crystal; space group; case; method; result
Ga₅CoYb; P4/mmm; -; GGA-PBEsol; rise of the phonon-limited resistivity with temperature at 300 K 0.36 % per K
layered RhLiO₂; R3̄m; temperature: 300; r²SCAN; "share of the heat-carrying phonons' scattering that is by four-phonon collisions at 300 K by the Boltzmann equation in r2SCAN 33 %; free path beyond which half of the heat is carried at 300 K by the Boltzmann equation in r2SCAN 7.8 nm; rise in the lattice thermal conductivity in r2SCAN at 300 K with one isotope of each element 0.4 %"
K2ZnGeO4; I-4; -; r²SCAN; "density 3.84 g/cm³; energy above competing phases -23 meV/atom; cohesive energy 4.18 eV/atom"
RbAsF₄; C2/c; -; r²SCAN; magnetic moment 0.00 μB/atom